{"compound": "ordered Hf0.5Zr0.5Ge", "space_group": "R-3m, #166", "system": "neutral Hf-on-Zr antisite defect, 28-atom cell, from the pure elements", "method": "rev-vdW-DF2", "remark": "doubtful: it includes the strain energy of another functional's geometry", "formation enthalpy [eV]": 0.32}
{"compound": "In4Ga3AlP8", "space_group": "Pm, #6", "system": "neutral In-site vacancy (site 1 of 4), 32-atom cell, from the pure elements", "method": "HSE", "remark": "doubtful: it includes the strain energy of another functional's geometry", "formation enthalpy [eV]": 4.66}
{"compound": "CaZn2AlSi", "space_group": "I-4m2, #119", "system": "neutral Zn-on-Al antisite defect, 25-atom cell, from the pure elements", "method": "r²SCAN", "formation enthalpy [eV]": 0.07}
{"compound": "Ba4Au3Al", "space_group": "Pmm2, #25", "system": "neutral Al-site vacancy, 32-atom cell, from the pure elements", "method": "MACE-MPA-0 (machine-learned potential)", "formation enthalpy [eV]": 0.03}
{"compound": "Mg3Ni4P4", "space_group": "C2/m", "system": "neutral Ni-on-Mg antisite (6-fold site), 33-atom cell, from the pure elements", "method": "PET-OMat-S (machine-learned potential)", "formation enthalpy [eV]": 1.09}
{"compound": "In7P6Sb", "space_group": "R3m, #160", "system": "neutral interstitial Sb, 42-atom cell, from the pure elements", "method": "vdW-DF", "remark": "doubtful: it includes the strain energy of another functional's geometry", "formation enthalpy [eV]": 3.48}
{"compound": "Mg2CdZn2O5", "space_group": "R-3m, #166", "system": "neutral interstitial H, 40-atom cell, from the pure elements", "method": "PET-OMat-S+D3(BJ) (machine-learned potential)", "formation enthalpy [eV]": 1.58}
{"compound": "Cd2Hg2ZnS5", "space_group": "Cm, #8", "system": "neutral Cd-site vacancy (site 1 of 2), 50-atom cell, from the pure elements", "method": "HSE", "remark": "doubtful: it includes the strain energy of another functional's geometry", "formation enthalpy [eV]": 4.91}